## TaIr in Pmma
optB88-vdW results
density of states within about 0.4 eV of the Fermi level: 0.775 states/eV per atom